First-principles data

Within r2SCAN+U, NaMo₂O₄ (space group P-1) is found to have a ρ_calc of 4.87 g cm⁻³ and a formation energy with respect to competing phases of 93 meV/atom.